Calculated properties

Calculations on TaSrO2N [No. 9] (T/K = 600) with DFT-r2SCAN yield a frequency at 50% cumulative lattice thermal conductivity for 100 nm grains of 138 1/cm and a frequency at 90% cumulative lattice thermal conductivity for 100 nm grains of 609 1/cm.

With DFT-r2SCAN, we obtain for PtMgLa2O6 [No. 14] a La rms displacement from equilibrium along a, ⟨u_a²⟩^(1/2), at 298 K of 0.074 Å, an rms displacement of La along the b axis at 298 K of 0.074 Å, a √⟨u_c²⟩ of La at 298 K of 0.074 Å, a Mg rms displacement from equilibrium along a, ⟨u_a²⟩^(1/2), at 298 K of 0.070 Å, an rms displacement of Mg along the b axis at 298 K of 0.070 Å and a √⟨u_c²⟩ of Mg at 298 K of 0.071 Å.

With r2SCAN+U, we obtain for LaUO2Cl2 [P4mm] (at 300 K) a lattice thermal conductivity of 3.4 W m-1 K-1, a lattice thermal conductivity κ_pure of isotopically pure material of 3.4 W m-1 K-1, a phonon thermal conductivity κph in grains of size 100 nm of 2.9 W m-1 K-1, a lattice thermal diffusivity of 1.8 mm²/s, a constant-volume volumetric heat capacity ρc_v of 1.93 MJ/(m³ K) and an anharmonic linewidth/frequency (heat-capacity-weighted, %) of 2.6.

Calculations on SnSrSe3 [No. 62] (T/K = 300) with r2SCAN+rVV10 yield a median velocity of phonons carrying heat along the best-conducting direction of 1.4 km s⁻¹ and a median lifetime of phonons carrying heat along the best-conducting direction of 5.0 ps.

Calculations on electron transport in ordered Hf0.5Zr0.5O2 [No. 65] with HSE06 with spin–orbit coupling yield a 300 K Seebeck coefficient when doped to 1e+18 carriers per cubic centimeter of -600 uV/K, a 300 K Seebeck coefficient when doped to 1e+19 carriers per cubic centimeter of -403 uV/K, a 300 K Seebeck coefficient when doped to 1e+20 carriers per cubic centimeter of -215 uV/K and a 300 K Seebeck coefficient when doped to 1e+21 carriers per cubic centimeter of -71 uV/K.

With DFT-r2SCAN, we obtain for MgCaSrBaSi2O8 [No. 156] a powder d_eff of 0.16 pm/V, a d_max for E(2ω) ∥ E(ω) of 0.22 pm/V and a nonlinear optical Miller delta δM of 0.015 pm/V.

With DFT-r2SCAN, we obtain for SrHCl [No. 129] a wavenumber shift per unit pressure of the highest-lying mode of 19.7 cm-1/GPa, a −d ln ω_max/d ln V of 0.86, a lowest mode Grüneisen parameter γi, excluding modes below 50 cm-1 of 0.84 and a volumetric elastic modulus of 42 GPa.

With DFT-r2SCAN, we obtain for Au2Nb [No. 191] (T/K = 600) (remark: These force constants put the top of the spectrum at 198 cm⁻¹, where frozen waves give 189, so the fit is doubtful; metallic, and in good metals electrons carry most of the heat; by PBEsol + spin-orbit coupling, their part is 53 W/(m K) at 300 K; the lattice part leaves out scattering by electrons, so may be too high) a κL along a of 2.6 W m-1 K-1, a b-direction phonon thermal conductivity kph of 2.6 W m-1 K-1 and a κL along c of 10 W m-1 K-1.

With r2SCAN+U, we obtain for CaMnTiP3O12 [No. 9] a specific heat capacity at constant volume cV (T = 298 K) of 0.690 J g⁻¹ K⁻¹.

With DFT-r2SCAN, we obtain for CdSO4 [Cmcm] a Cd root mean square displacement (1D RMSD) at 0 K of 0.042 Å, a S root mean square displacement (1D RMSD) at 0 K of 0.043 Å and an O root mean square displacement (1D RMSD) at 0 K of 0.064 Å.

With DFT-r2SCAN, we obtain for SrAg2GeSe2S2 [C2] (remark: signs depend on the cell's orientation) a piezoelectric polarisation per unit strain, e14 of 0.12 C m⁻², a piezoelectric polarisation per unit strain, e16 of -0.06 C m⁻², a piezoelectric polarisation per unit strain, e21 of 0.05 C m⁻², a piezoelectric polarisation per unit strain, e22 of -0.21 C m⁻², a piezoelectric polarisation per unit strain, e23 of -0.39 C m⁻² and a piezoelectric polarisation per unit strain, e25 of 0.28 C m⁻².

Calculations on CdAlBiTe [R3m] with r2SCAN+rVV10 yield an energy above the convex hull of 12 meV per atom, a cohesive energy of 2.78 eV per atom, a ρ of 5.98 g/cc and a formation energy per atom including spin-orbit coupling of -0.224 eV per atom.

Calculations on electrons in As2Se2S [C2/m] with r2SCAN with spin–orbit coupling (remark: The undoped crystal's own electrons and holes change the coefficient by 10 μV/K or more up to 10¹⁸ per cm³ at 900 K, and the second set's often at heavier doping and lower temperature too. Those values hang on the gap, and on giving electrons and holes the same relaxation time. r2SCAN usually makes a gap too narrow. HSE06 gives these bands a gap of 1.08 eV) yield a 900 K Seebeck coefficient when doped to 1e+18 carriers per cubic centimeter of -385 uV/K, a 900 K Seebeck coefficient when doped to 1e+19 carriers per cubic centimeter of -392 uV/K, a 900 K Seebeck coefficient when doped to 1e+20 carriers per cubic centimeter of -215 uV/K and a 900 K Seebeck coefficient when doped to 1e+21 carriers per cubic centimeter of -87 uV/K.

With DFT-r2SCAN, we obtain for MoN [No. 194] an orientation-averaged linear CTE (1300 K) of 9.1 ppm/K.

With DFT-r2SCAN, we obtain for LaHO [No. 129] (T/K = 600) a median phonon mean free path for heat conduction of 51 nm, a median speed of heat-carrying phonons of 2.9 km s⁻¹ and a median heat-carrier lifetime of 13 ps.

With HSE06 with spin–orbit coupling, we obtain for hole carriers in stibiocolumbite (NbSbO4) a 600 K Seebeck coefficient when doped to 1e+18 carriers per cubic centimeter of 733 uV/K, a 600 K Seebeck coefficient when doped to 1e+19 carriers per cubic centimeter of 535 uV/K, a 600 K Seebeck coefficient when doped to 1e+20 carriers per cubic centimeter of 336 uV/K and a 600 K Seebeck coefficient when doped to 1e+21 carriers per cubic centimeter of 140 uV/K.